Computed values

At the r²SCAN level, BaZnIn3 [I4mm, tetragonal] shows a lattice constant a of 4.780 Å and a lattice constant c of 12.00 Å.

According to GGA-PBEsol, a Ru_Ga center in MnGa4 [R-3m, rhombohedral] (1 in every 24 substituted) has a lattice constant a of 7.797 Å, a lattice constant c of 4.772 Å, a mean distance from the doped site to its 2 nearest neighbours of 2.461 Å and a change in volume per atom of -0.119 %.

At the r²SCAN level, a Si_In center in D019 Ti3In (1 in every 6 substituted) shows a lattice constant a of 5.848 Å, a lattice constant c of 4.736 Å, a mean distance from the doped site to its 12 nearest neighbours of 2.833 Å and a change in volume per atom of -2.475 %.

At the r²SCAN level, an Al_Si center in YCuSi [P63/mmc, hexagonal] (1 in every 8 substituted) shows a lattice constant a of 4.134 Å, a lattice constant c of 7.600 Å, a mean distance from the doped site to its 3 nearest neighbours of 2.426 Å and a change in volume per atom of 0.688 %.

According to r²SCAN, Ga substituting for B in YRh4B4 [P42/nmc] (1 in 16) has a lattice constant a of 5.357 Å, a lattice constant c of 7.466 Å, a mean distance from the doped site to its nearest neighbour of 2.129 Å and a change in volume per atom of 2.468 %.

According to r²SCAN, a Zr_Ti center in TiW7 [P-4m2, tetragonal] (1 in every 4 substituted) has a lattice constant a of 5.077 Å, a lattice constant c of 5.042 Å, a mean distance from the doped site to its 14 nearest neighbours of 2.973 Å and a change in volume per atom of 0.940 %.

At the r²SCAN level, Ca3Cu2Ga9 [Immm, orthorhombic] shows a lattice constant a of 4.261 Å, a lattice constant b of 9.538 Å and a lattice constant c of 12.49 Å.

At the r²SCAN level, a Cd_In center in InGaNAs [P3m1, trigonal] (1 in every 9 substituted) shows a lattice constant a of 3.751 Å, a lattice constant c of 6.233 Å, a mean distance from the doped site to its 3 nearest neighbours of 2.355 Å and a change in volume per atom of 0.170 %.

According to HSE, Cd3ZnSTe3 [R3m, rhombohedral] has a lattice constant a of 4.442 Å and a lattice constant c of 43.73 Å.

At the r²SCAN level, a Ni_Cu center (2-fold site) in copper antimony disulfide [P-1, triclinic] (1 in every 8 substituted) shows a lattice constant a of 4.882 Å, a lattice constant b of 6.340 Å, a lattice constant c of 12.31 Å, a mean distance from the doped site to its 2 nearest neighbours of 2.243 Å and a change in volume per atom of -1.624 %.

At the r²SCAN level, MgLa2Pd3As4 [P-4m2, tetragonal] shows a lattice constant a of 4.407 Å and a lattice constant c of 10.47 Å.

According to r²SCAN, a Co_Pt center in PtNi5Ga2 [I4/mmm, tetragonal] (1 in every 4 substituted) has a lattice constant a of 5.091 Å, a lattice constant c of 7.220 Å, a mean distance from the doped site to its 12 nearest neighbours of 2.500 Å and a change in volume per atom of -1.445 %.

According to GGA-PBEsol, a Bi_Te center in lead telluride [Cmcm, orthorhombic] (1 in every 16 substituted) has a lattice constant a of 4.448 Å, a lattice constant b of 7.723 Å, a lattice constant c of 7.826 Å, a mean distance from the doped site to its 6 nearest neighbours of 3.194 Å and a change in volume per atom of -0.342 %.

At the r²SCAN level, La8Al2Ge [C2/m, monoclinic] shows a lattice constant a of 19.18 Å, a lattice constant b of 5.369 Å, a lattice constant c of 6.996 Å, a density of 5.979 g/cm³, a mean distance to the nearest neighbour of 3.185 Å and a β of the conventional cell of 107.3 °.

At the r²SCAN level, a C_P center in LaRhP [I41md, tetragonal] (1 in every 10 substituted) shows a lattice constant a of 4.167 Å, a lattice constant c of 14.05 Å, a mean distance from the doped site to its 3 nearest neighbours of 1.947 Å and a change in volume per atom of -1.093 %.

According to GGA-PBEsol, HoSb [Fm-3m] has a lattice constant a of 6.127 Å, a density of 8.278 g/cm³, a mean distance to the nearest neighbour of 3.064 Å and a shortest distance between two atoms of 3.064 Å. Measurements on HoSb (Fm-3m) find a = 6.13 Å (NaCl type).

According to r²SCAN, a Na_Ti center in L12 TiPd3 (doped with 25% sodium) has a lattice constant a of 3.910 Å, a mean distance from the doped site to its 12 nearest neighbours of 2.812 Å and a change in volume per atom of 1.355 %.

According to r²SCAN, a Cd_Ca center in CaMg2Au2 [I4/mmm, tetragonal] (1 in every 5 substituted) has a lattice constant a of 4.211 Å, a lattice constant c of 12.35 Å, a mean distance from the doped site to its 8 nearest neighbours of 3.235 Å and a change in volume per atom of -1.485 %.

According to r²SCAN, In7P4As3 [Cm] has a lattice constant a of 18.46 Å, a lattice constant b of 4.239 Å and a lattice constant c of 10.37 Å.

According to HSE, Mg2Pb5S4Se3 [R3m] has a lattice constant a of 4.119 Å and a lattice constant c of 71.89 Å.

According to r²SCAN, SrSc2FeO6 [R-3, rhombohedral] has a lattice constant a of 5.637 Å and a lattice constant c of 14.00 Å.

At the r²SCAN level, a N_O center (site 1 of 6) in KNN [Pm, monoclinic] (1 in every 24 substituted) shows a lattice constant a of 4.068 Å, a lattice constant b of 3.958 Å, a lattice constant c of 7.945 Å, a mean distance from the doped site to its 2 nearest neighbours of 2.032 Å and a change in volume per atom of 0.463 %.

At the HSE level, a Te_S center (next to 2 Ag and 2 Ge) in Ag2GeS3 [Cm, monoclinic] (1 in every 18 substituted) shows a lattice constant a of 7.096 Å, a lattice constant b of 11.99 Å, a lattice constant c of 6.530 Å, a mean distance from the doped site to its 4 nearest neighbours of 2.707 Å and a change in volume per atom of 2.023 %.

According to r²SCAN, FePd3 [R-3m] has a lattice constant a of 2.756 Å, a lattice constant c of 26.25 Å, a density of 10.82 g/cm³, a mean distance to the nearest neighbour of 2.638 Å and a shortest distance between two atoms of 2.598 Å.